Computed values

According to r2SCAN, monoclinic PbTi3O7 in P21/m has a net magnetization of 0.00 μ_B/atom.